Q: What does GGA-PBEsol give for SnHfO4 [Pmma, No. 51] (biaxially strained by -1.5% in the (100) plane)?
A: The hole mass (harmonic mean over directions) is 3.804 m_e, the energy relative to the unstrained cell is 6.278 meV/atom and the mean in-plane stress, positive in tension is -3.367 GPa.

Task: estimate the GGA-PBE result for Ta2HfMgO8 [P2, No. 3].
Answer: hole mass (harmonic mean over directions) 2.232 m_e

Task: estimate the AM05 result for ZnMgSi2N4 [Pc, No. 7].
Answer: hole mass (harmonic mean over directions) 1.143 m_e

Task: estimate the PBE+D3 result for Al3PAs2 [Cm].
Answer: hole mass (harmonic mean over directions) 0.273 m_e

Task: estimate the optB88-vdW result for WTiO5 [Pm, No. 6].
Answer: hole mass (harmonic mean over directions) 1.895 m_e

Task: estimate the revPBE result for Zn2SeTe [P3m1, No. 156].
Answer: hole mass (harmonic mean over directions) 0.211 m_e

Q: What does r²SCAN give for WCa3O6 [R-3, No. 148] (remark: doubtful)?
A: The hole mass (harmonic mean over directions) is 3.901 m_e.

Task: estimate the DFT-LDA result for ZnMgSe2 [P63mc, No. 186].
Answer: hole mass (harmonic mean over directions) 0.323 m_e, shear modulus (Hill average) 20.45 GPa, Young's modulus (Hill average) 55.06 GPa, elastic constant C11 89.62 GPa and elastic constant C12 47.39 GPa

Task: estimate the GLLB-SC result for Ga7BP8 [Pm, No. 6].
Answer: hole mass (harmonic mean over directions) 0.318 m_e

Q: What does GGA-PBEsol give for Zr2SrBaO6 [P4/mmm, No. 123] (remark: doubtful)?
A: The hole mass (harmonic mean over directions) is 1.226 m_e.

Q: What does GGA-PBEsol give for Zn2SSe [P-4m2, No. 115] ((001)-plane biaxial strain: +1.5%, cell clamped out of plane)?
A: The hole mass (harmonic mean over directions) is 0.260 m_e.

Q: What does GGA-PBEsol give for Y2GeTiO6 [R32]?
A: The hole mass (harmonic mean over directions) is 2.409 m_e.

Task: estimate the GGA-PBEsol result for ZrTiCo2As2 [P-4m2].
Answer: hole mass (harmonic mean over directions) 1.099 m_e, shear modulus (Hill average) 92.75 GPa, Young's modulus (Hill average) 236.1 GPa, elastic constant C11 298.3 GPa and elastic constant C12 112.5 GPa

Q: What does GGA-PBE give for BaCdOSe [Pm] (on the lattice of BaHgOSe)?
A: The hole mass (harmonic mean over directions) is 0.489 m_e.

Task: estimate the GFN1-xTB (tight binding) result for Ti3ZrO8 [C222, No. 21] (+1.5% uniaxial deformation along [001]) (remark: doubtful).
Answer: hole mass (harmonic mean over directions) 3.039 m_e

Q: What does vdW-DF-C09 give for Sn3GeO8 [Immm, No. 71] ((100)-plane biaxial strain: +1.5%, cell clamped out of plane)?
A: The hole mass (harmonic mean over directions) is 1.439 m_e.

Task: estimate the GGA-PBE result for WZrO5 [I4mm, No. 107] (remark: doubtful).
Answer: hole mass (harmonic mean over directions) 1.606 m_e

Task: estimate the GGA-PBEsol result for IrP3 [Im-3] (on the lattice of IrAs3) (remark: doubtful: the gap is so narrow that the bands may be inverted).
Answer: hole mass (harmonic mean over directions) 0.059 m_e

Q: What does GFN1-xTB (tight binding) give for Mo2SeS3 [P3m1] (remark: doubtful: it relaxed to a cell whose proportions differ from the given one's by over 8%)?
A: The hole mass (harmonic mean over directions) is 1.216 m_e.

Task: estimate the GGA-PBE result for ZnCdSeTe [Pm, No. 6].
Answer: hole mass (harmonic mean over directions) 0.181 m_e

Q: What does GGA-PBEsol give for a sheet of MoW3Se8?
A: The hole mass (harmonic mean over directions) is 0.486 m_e.

Task: estimate the DFT-LDA result for Hg2CdMg2Se5 [I-4m2, No. 119].
Answer: hole mass (harmonic mean over directions) 0.143 m_e, shear modulus (Hill average) 15.24 GPa, Young's modulus (Hill average) 41.82 GPa, elastic constant C11 81.57 GPa and elastic constant C12 35.92 GPa

Q: What does GLLB-SC give for K2SeBr6 [Fm-3m, No. 225] (remark: doubtful)?
A: The hole mass (harmonic mean over directions) is 1.875 m_e.

Task: estimate the r²SCAN result for Al3YLa2O9 [P4/mmm, No. 123] (biaxially strained by -0.75% in the (001) plane) (remark: doubtful).
Answer: hole mass (harmonic mean over directions) 0.956 m_e

Q: What does DFT-LDA give for In2GaAlP4 [P-4m2]?
A: The hole mass (harmonic mean over directions) is 0.196 m_e.

Q: What does GFN1-xTB (tight binding) give for Ge2Si3 [R3m, No. 160] (biaxially strained by +1% in the (0001) plane)?
A: The hole mass (harmonic mean over directions) is 0.272 m_e, the energy relative to the unstrained cell is 2.271 meV/atom and the mean in-plane stress, positive in tension is 1.565 GPa.

Task: estimate the GGA-PBE result for ScGa2AlO6 [R3] (remark: doubtful).
Answer: hole mass (harmonic mean over directions) 1.931 m_e

Task: estimate the PBE+D3(BJ) result for Cd3ZnSe4 [P3m1] (-0.75% biaxial strain in the (0001) plane).
Answer: hole mass (harmonic mean over directions) 0.203 m_e

Task: estimate the r²SCAN result for K2BiAsSnS6 [P3, No. 143] (biaxially strained by +3% in the (0001) plane).
Answer: hole mass (harmonic mean over directions) 1.232 m_e, energy relative to the unstrained cell 13.38 meV/atom and mean in-plane stress, positive in tension 2.591 GPa

Q: What does GGA-PBE give for PtRbCsCl6 [F-43m, No. 216] (2 GPa)?
A: The hole mass (harmonic mean over directions) is 2.920 m_e.

Q: What does r²SCAN give for AlGa2In3P6 [Cm, No. 8]?
A: The hole mass (harmonic mean over directions) is 0.233 m_e.

Experiment gives unstrained SiC (4H, P63mc) a hole mass of 1 m_e (density-of-states).
Q: What does GLLB-SC give for 2H-SiC (-0.75% uniaxial deformation along [11-20])?
A: The hole mass (harmonic mean over directions) is 0.702 m_e.